First-principles data

optB88-vdW//rev-vdW-DF2 run on adsorbed CCHCH2CCCHCHC on Rh(211) with preadsorbed O at 5.6 atoms/nm², in-plane cell area 1.07 nm² (remark: the same calculation in rev-vdW-DF2 missed its lab check on clean surfaces; the surface itself rearranges; the layer rearranges into a higher form than its reference, and a lower one may exist; the search may have missed a lower arrangement of the layer) finished: E_form using CH4 gas and H2 gas as references = 8.93 eV, change in adsorbate binding energy from the clean surface (positive = weakened, negative = strengthened) = 1.40 eV
r²SCAN+rVV10//rev-vdW-DF2 run on Al(N(CH3)2)Cl adsorbed on Al-terminated NiAl(100) (remark: the same calculation in rev-vdW-DF2 missed its lab check) finished: E_f [Al(s)/CH4(g)/NH3(g)/HCl(g)/H2(g) references] = -1.64 eV
rev-vdW-DF2 run on COOH on the (211) surface of iridium precovered with 1.8 CH2CHCH2 species per nm², in-plane cell area 1.09 nm² (remark: this method missed its lab check on clean surfaces) finished: ΔE_form with H2O, CH4 and H2 gases as the energy reference = 0.70 eV, change in adsorbate binding energy from the clean surface (positive = weakened, negative = strengthened) = 0.09 eV